First-principles data

[LDA] orthorhombic MgNa2SeS (I212121) (remark: doubtful: it includes the strain energy of another functional's geometry): formation energy per atom = -1.13 eV per atom
[PBE+SOC] monoclinic AlIn4Sb2As3 (C2) (remark: doubtful: it includes the strain energy of another functional's geometry): formation energy per atom = -0.23 eV per atom